Calculated properties

We ran r²SCAN on Nb2Cr4Mo3 (P-3m1) and found that its crystallographic density D_x is 8.809 g/cc, its average nearest-neighbour interatomic distance is 2.599 angstrom, its lattice parameter a is 4.306 angstrom, its unit-cell edge length c is 8.000 angstrom and its mean distance between the chromium site and the 8 closest atoms is 2.634 angstrom. We ran GGA-PBEsol on Pb3ZnS2Te2 (P3m1) and found that its crystallographic density D_x is 6.064 g/cc, its average nearest-neighbour interatomic distance is 2.717 angstrom, its lattice parameter a is 4.341 angstrom, its unit-cell edge length c is 16.89 angstrom and its mean distance between the lead site and the 4 closest atoms is 2.945 angstrom. In experiments on InAs (F-43m), the density is 5.68 g/cm³ (300 K). When InAs (Pa-3) is calculated with r²SCAN (remark: doubtful: two programs disagree under PBEsol), the crystallographic density D_x is 6.035 g/cc. When AlTe3 (Cmcm) is calculated with rev-vdW-DF2, the crystallographic density D_x is 5.558 g/cc, the average nearest-neighbour interatomic distance is 2.911 angstrom, the lattice parameter a is 4.138 angstrom, the lattice constant b is 29.01 angstrom, the unit-cell edge length c is 4.079 angstrom and the mean distance between the aluminum site and the 9 closest atoms is 3.294 angstrom. We ran rVV10 on FeV2TeO5 (Cm) and found that its crystallographic density D_x is 5.741 g/cc, its average nearest-neighbour interatomic distance is 1.989 angstrom, its lattice parameter a is 13.17 angstrom, its lattice constant b is 2.894 angstrom, its unit-cell edge length c is 5.892 angstrom and its ∠(a, c) of the conventional cell is 109.7 degrees. Measurements on unstrained TiRh3 (Pm-3m) find a density of 10.51 g/cm³. When intermetallic TiRh3 (Pm-3m) ((110) plane strained biaxially by +2.4%) is calculated with r²SCAN, the crystallographic density D_x is 10.23 g/cc, the average nearest-neighbour interatomic distance is 2.667 angstrom, the minimum distance from Ti to its nearest neighbors is 2.667 angstrom, the maximum first-shell Ti–neighbour separation r_max is 2.770 angstrom and the ε_⊥ (normal to the (110) plane) is -1.393 %. When Ge2SSe3 (Pm) is calculated with r²SCAN+rVV10, the crystallographic density D_x is 5.164 g/cc, the average nearest-neighbour interatomic distance is 2.489 angstrom, the lattice parameter a is 6.096 angstrom, the lattice constant b is 3.553 angstrom, the unit-cell edge length c is 6.149 angstrom and the ∠(a, c) of the conventional cell is 90.00 degrees. We ran r²SCAN on TaTi5C4 (tantalum titanium carbide) (P3m1) and found that its crystallographic density D_x is 6.250 g/cc, its average nearest-neighbour interatomic distance is 2.107 angstrom, its lattice parameter a is 3.083 angstrom, its unit-cell edge length c is 15.12 angstrom and its mean distance between the tantalum site and the 3 closest atoms is 2.132 angstrom. When intermetallic CoPtPdCu (F-43m) is calculated with r²SCAN, the crystallographic density D_x is 13.05 g/cc, the average nearest-neighbour interatomic distance is 2.597 angstrom, the lattice parameter a is 5.997 angstrom and the mean distance between the cobalt site and the 8 closest atoms is 2.597 angstrom. Experimentally, InSeBr (CdCl2 type, R-3m) has a density of 5.11 g/cm³ (experimental density, not X-ray). We ran r²SCAN+D3(BJ) on InSeBr (P2_1/m) and found that its crystallographic density D_x is 5.342 g/cc, its average nearest-neighbour interatomic distance is 2.672 angstrom, its lattice parameter a is 6.310 angstrom, its lattice constant b is 4.015 angstrom, its unit-cell edge length c is 6.720 angstrom and its ∠(a, c) of the conventional cell is 92.14 degrees. Measurements on LaSi2 (I41/amd) find a density of 5 g/cm³ (tetragonal, ThSi2 type) and a = 4.272, c = 13.72 Å (ThSi2 type). We ran r²SCAN on α-ThSi2-type LaSi2 (I4_1/amd) and found that its crystallographic density D_x is 4.945 g/cc, its average nearest-neighbour interatomic distance is 2.605 angstrom, its lattice parameter a is 4.371 angstrom, its unit-cell edge length c is 13.72 angstrom and its mean distance between the lanthanum site and the 12 closest atoms is 3.251 angstrom. We ran GGA-PBEsol on AuIn3As2S2 (P-4m2) and found that its crystallographic density D_x is 6.067 g/cc, its average nearest-neighbour interatomic distance is 2.547 angstrom, its lattice parameter a is 4.218 angstrom, its unit-cell edge length c is 11.62 angstrom and its mean distance between the gold site and the 4 closest atoms is 2.493 angstrom. We ran r²SCAN on La2NiSi3 (lanthanum nickel silicide) (P-62m) and found that its crystallographic density D_x is 5.654 g/cc, its average nearest-neighbour interatomic distance is 2.623 angstrom, its lattice parameter a is 10.65 angstrom, its unit-cell edge length c is 3.775 angstrom and its average distance from the La site to its first coordination shell is 3.459 angstrom. When GeBr3 (R-3) is calculated with HSE06+D3, the crystallographic density D_x is 3.347 g/cc, the average nearest-neighbour interatomic distance is 2.286 angstrom, the lattice parameter a is 6.888 angstrom, the unit-cell edge length c is 22.63 angstrom and the mean distance between the germanium site and the 4 closest atoms is 2.327 angstrom. When intermetallic Co2AgCu3Al2 (R3m) is calculated with r²SCAN, the crystallographic density D_x is 7.687 g/cc, the average nearest-neighbour interatomic distance is 2.477 angstrom, the lattice parameter a is 4.142 angstrom, the unit-cell edge length c is 20.52 angstrom and the average distance from the Co site to its first coordination shell is 2.637 angstrom. We ran r²SCAN on intermetallic SrLa3Mg4 (Cmmm) and found that its crystallographic density D_x is 3.814 g/cc and its average nearest-neighbour interatomic distance is 3.451 angstrom. When intermetallic Y2Ru2Ga3 (C2/m) is calculated with r²SCAN, the crystallographic density D_x is 7.473 g/cc, the average nearest-neighbour interatomic distance is 2.637 angstrom, the lattice parameter a is 9.990 angstrom, the lattice constant b is 4.022 angstrom, the unit-cell edge length c is 7.125 angstrom and the ∠(a, c) of the conventional cell is 113.8 degrees. We ran HSE on Cu2SnS2Te (Imm2) and found that its crystallographic density D_x is 5.264 g/cc, its average nearest-neighbour interatomic distance is 2.403 angstrom, its lattice parameter a is 4.075 angstrom, its lattice constant b is 11.90 angstrom, its unit-cell edge length c is 5.693 angstrom and its mean distance between the copper site and the 4 closest atoms is 2.428 angstrom. When Sn2Zr2O (tin zirconium oxide) (P4/mmm) is calculated with r²SCAN, the crystallographic density D_x is 7.269 g/cc, the average nearest-neighbour interatomic distance is 2.457 angstrom, the lattice parameter a is 4.402 angstrom, the unit-cell edge length c is 5.140 angstrom and the average distance from the Sn site to its first coordination shell is 3.190 angstrom. We ran GGA-PBEsol on RbAg2PS4 (I-42m) and found that its crystallographic density D_x is 4.265 g/cc, its average nearest-neighbour interatomic distance is 2.325 angstrom, its lattice parameter a is 6.554 angstrom, its unit-cell edge length c is 8.348 angstrom and its mean distance between the rubidium site and the 8 closest atoms is 3.306 angstrom. When SnSbO4 (I-4m2) is calculated with r²SCAN, the crystallographic density D_x is 5.847 g/cc, the average nearest-neighbour interatomic distance is 2.089 angstrom, the lattice parameter a is 4.060 angstrom, the unit-cell edge length c is 10.49 angstrom and the mean distance between the antimony site and the 6 closest atoms is 2.111 angstrom. When intermetallic Mn5Rh (Amm2) is calculated with r²SCAN, the crystallographic density D_x is 9.490 g/cc, the average nearest-neighbour interatomic distance is 2.446 angstrom, the lattice parameter a is 4.000 angstrom, the lattice constant b is 2.531 angstrom, the unit-cell edge length c is 13.05 angstrom and the mean distance between the rhodium site and the 12 closest atoms is 2.530 angstrom. When intermetallic Ni2CoAl3 (Cmmm) is calculated with r²SCAN, the crystallographic density D_x is 6.156 g/cc, the average nearest-neighbour interatomic distance is 2.460 angstrom, the lattice parameter a is 4.049 angstrom, the lattice constant b is 12.15 angstrom, the unit-cell edge length c is 2.820 angstrom and the mean distance between the nickel site and the 14 closest atoms is 2.633 angstrom. We ran GGA-PBEsol on intermetallic CoNi2Ga (P4/mmm) and found that its crystallographic density D_x is 9.271 g/cc, its average nearest-neighbour interatomic distance is 2.484 angstrom, its lattice parameter a is 3.513 angstrom, its unit-cell edge length c is 3.570 angstrom and its mean distance between the cobalt site and the 12 closest atoms is 2.498 angstrom. When Y3Au4As4 (yttrium gold arsenide) (Immm) is calculated with r²SCAN, the crystallographic density D_x is 9.449 g/cc, the average nearest-neighbour interatomic distance is 2.683 angstrom, the lattice parameter a is 3.867 angstrom, the lattice constant b is 3.995 angstrom, the unit-cell edge length c is 30.81 angstrom and the average distance from the Au site to its first coordination shell is 2.692 angstrom. Experimentally, Ag2CdSnSe4 (orthorhombic, Cmc21) has a density of 5.821 g/cm³ (calculated from X-ray lattice parameters). We ran r²SCAN on Ag2CdSnSe4 (silver cadmium tin selenide) (Aem2) and found that its crystallographic density D_x is 5.578 g/cc, its average nearest-neighbour interatomic distance is 2.570 angstrom, its lattice parameter a is 8.586 angstrom, its lattice constant b is 8.692 angstrom and its unit-cell edge length c is 12.17 angstrom. We ran r²SCAN on intermetallic LaPdPb (P-6m2) and found that its crystallographic density D_x is 9.625 g/cc, its average nearest-neighbour interatomic distance is 2.985 angstrom, its lattice parameter a is 4.817 angstrom, its unit-cell edge length c is 3.886 angstrom and its mean distance between the lead site and the 3 closest atoms is 2.781 angstrom. We ran r²SCAN on Ta4SnC2As (P-6m2) and found that its crystallographic density D_x is 13.06 g/cc, its average nearest-neighbour interatomic distance is 2.354 angstrom, its lattice parameter a is 3.300 angstrom, its unit-cell edge length c is 12.69 angstrom and its mean distance between the tin site and the 12 closest atoms is 3.134 angstrom. When intermetallic MgPt4Ag (F-43m) is calculated with GGA-PBEsol, the crystallographic density D_x is 14.99 g/cc, the average nearest-neighbour interatomic distance is 2.764 angstrom, the lattice parameter a is 7.394 angstrom and the mean distance between the magnesium site and the 16 closest atoms is 3.100 angstrom. We ran GGA-PBEsol on Hg3MgTe4 (mercury magnesium telluride) (R3m) and found that its crystallographic density D_x is 6.875 g/cc, its average nearest-neighbour interatomic distance is 2.810 angstrom, its lattice parameter a is 4.607 angstrom, its unit-cell edge length c is 44.81 angstrom and its mean distance between the magnesium site and the 4 closest atoms is 2.793 angstrom. We ran r²SCAN+rVV10 on As2Ga2S3Te3 (R3m) and found that its crystallographic density D_x is 5.471 g/cc, its average nearest-neighbour interatomic distance is 2.646 angstrom, its lattice parameter a is 3.780 angstrom, its unit-cell edge length c is 56.54 angstrom and its mean distance between the arsenic site and the 6 closest atoms is 2.750 angstrom. We ran r²SCAN on CdMg4Se3Te2 (Cm) and found that its crystallographic density D_x is 3.963 g/cc, its average nearest-neighbour interatomic distance is 2.632 angstrom, its lattice parameter a is 14.46 angstrom, its lattice constant b is 4.380 angstrom, its unit-cell edge length c is 10.71 angstrom and its ∠(a, c) of the conventional cell is 119.9 degrees.